Within r²SCAN+D3(BJ)-ATM, InScFr2I6 (Fm-3m) (remark: doubtful) is found to have a CBM effective mass of 2.17 m₀.